DFT results

NbRbO3 (P4mm, no. 99), on the lattice of KNbO3
functional: DFT-PBEsol
mean nearest-neighbour (NN) spacing: 2.100 Å
average nearest-neighbor distance at the 12-coordinate Rb site: 2.830 Å

Al4TeSe2S (P3m1, no. 156), +0.75% shear strain between [1-100] and [0001]
functional: PBE+D3(BJ)
computed minimum direct band gap: 1.242 eV

WO3 (P-421m, no. 113)
functional: DFT-PBEsol
relative energy E_rel (reference: Pm-3m structure): -22.47 meV per atom

Ni
functional: DFT-PBEsol
bulk elastic modulus: 229 GPa
experimental value: bulk modulus 176 GPa (fcc, commercial purity)

cubic perovskite TiBaO3, +4.5% uniaxial strain along [001], other dimensions held
functional: DFT-PBEsol
m_e*: 0.59 m0
experimental value: unstrained TiBaO3 (P4mm): electron mass 6.5 m_e

AlInO3 (P63/mmc, no. 194), +1% biaxial strain in the (0001) plane
functional: DFT-PBEsol
direction-averaged hole mass m_h (harmonic mean): 1.388 m0
strain-induced change in total energy: 2.161 meV per atom
average in-plane normal stress (+ tensile, − compressive): 3.123 GPa

Al3Cu (Pm-3m, no. 221)
functional: DFT (LDA)
remark: without LO-TO splitting
maximum zone-center phonon frequency (no LO-TO splitting): 345 cm-1

Ni2GeSi (P21/m)
functional: DFT-PBEsol
cell volume per atom: 12.5 Å^3/atom